Q: What does LDA give for BaSrH2Br4 [Pm] (remark: doubtful: it includes the strain energy of another functional's geometry)?
A: The energy of formation is -1.87 eV/atom.

Q: What does WC give for CaAlF6 [Fm-3m] (remark: doubtful: it includes the strain energy of another functional's geometry)?
A: The energy of formation is -3.15 eV/atom.

Q: What does PET-MAD-S 1.6 (machine-learned potential) give for BaSrCa4P4 [C2/m]?
A: The energy of formation is -1.35 eV/atom.

Task: estimate the r2SCAN result for W2Co2Cu3Ni [Fmmm].
Answer: energy of formation 0.42 eV/atom

Task: estimate the rSCAN result for Sn4PtS5Se5 [Cm] (remark: doubtful: it includes the strain energy of another functional's geometry).
Answer: energy of formation -0.46 eV/atom

Task: estimate the PET-OMat-S (machine-learned potential) result for MgCd2SSe2 [P3m1].
Answer: energy of formation -0.74 eV/atom

Task: estimate the optB88-vdW result for V5Ir4Pt [P4/mmm] (remark: doubtful: it includes the strain energy of another functional's geometry).
Answer: energy of formation -0.52 eV/atom

Task: estimate the r2SCAN+D3(BJ) result for a two-dimensional structure of LaH2I [R-3m] (1L).
Answer: energy of formation -1.19 eV/atom

Q: What does PET-OMAD-S (machine-learned potential) give for TiRu2Ge [Fm-3m]?
A: The energy of formation is -0.74 eV/atom.

Q: What does optB88-vdW give for HfZr2S2Te2Se2 [Cm] (remark: doubtful: it includes the strain energy of another functional's geometry)?
A: The energy of formation is -1.42 eV/atom.

Task: estimate the HSE06 result for RbZn2BO3Cl2 [R32].
Answer: energy of formation -1.98 eV/atom

Task: estimate the PET-OMat-S (machine-learned potential) result for Sc4AsTe4 [C2/m].
Answer: energy of formation -1.27 eV/atom

Q: What does rev-vdW-DF2 give for TiNbC2 [P4/mmm] (remark: doubtful: it includes the strain energy of another functional's geometry)?
A: The energy of formation is -0.83 eV/atom.

Task: estimate the LAK result for ScPd2Zn3 [P6/mmm].
Answer: energy of formation -0.51 eV/atom

Task: estimate the MACE-MPA-0 (machine-learned potential) result for In2TeSe [R-3m].
Answer: energy of formation -0.38 eV/atom

Q: What does r2SCAN+SOC give for LaRhSiN [P4/nmm]?
A: The energy of formation is -1.41 eV/atom.

Q: What does BLYP+D3(BJ) give for RbMgAuTe2 [Cmme] (remark: doubtful: it includes the strain energy of another functional's geometry)?
A: The energy of formation is -0.74 eV/atom.

Task: estimate the PET-OMat-S (machine-learned potential) result for Co2NiPt7Pd2 [I4mm].
Answer: energy of formation -0.07 eV/atom

Task: estimate the r2SCAN result for LaCu2InO4 [P-3m1].
Answer: energy of formation -1.81 eV/atom

Task: estimate the RPA@PBEsol result for Fe3RuCo2Ni2 [Fmm2] (remark: doubtful: it includes the strain energy of another functional's geometry).
Answer: energy of formation 0.07 eV/atom

Task: estimate the PBEsol result for Mg3Zn2Sn [P4/mmm].
Answer: energy of formation -0.08 eV/atom

Q: What does PBEsol give for BaCaAs2 [P-6m2]?
A: The energy of formation is -1.08 eV/atom.

Task: estimate the MACE-MPA-0 (machine-learned potential) result for Pb6Se5 [C2/m].
Answer: energy of formation -0.43 eV/atom

Task: estimate the r2SCAN result for La2BiSbO8 [C2].
Answer: energy of formation -2.40 eV/atom

Task: estimate the r2SCAN result for ZrTa5Nb4 [P4/mmm].
Answer: energy of formation 0.04 eV/atom

Task: estimate the PBEsol result for CoSb2-type IrN2.
Answer: energy of formation 0.21 eV/atom

Q: What does r2SCAN give for FePdSb4 [P21/c] (remark: doubtful: it includes the strain energy of another functional's geometry)?
A: The energy of formation is -0.03 eV/atom.

Task: estimate the r2SCAN+SOC result for Au2AgZn [P4/mmm].
Answer: energy of formation -0.16 eV/atom

Task: estimate the r2SCAN-L result for CaPd4P2 [P42/mnm] (remark: doubtful: it includes the strain energy of another functional's geometry).
Answer: energy of formation -0.70 eV/atom

Task: estimate the HSE06 result for BaIn4Sb2 [C2/m] (remark: doubtful: it includes the strain energy of another functional's geometry).
Answer: energy of formation -0.33 eV/atom

Q: What does r2SCAN give for HfTi3CN2 [P1]?
A: The energy of formation is -1.42 eV/atom.

Task: estimate the r2SCAN result for Ga2Al6N4SbAs3 [Cm] (remark: doubtful: it includes the strain energy of another functional's geometry).
Answer: energy of formation -0.51 eV/atom